With PBEsol with the coupling to phonons, we obtain for ZnRa₂Si in P6₃/mmc, hexagonal an electronic heat capacity coefficient γel of 8.34 mJ/(mol K²).
Calculations on RuScLiGe in F4̄3m, cubic with PBEsol with the coupling to phonons yield an electronic heat capacity coefficient γel of 10.79 mJ/(mol K²).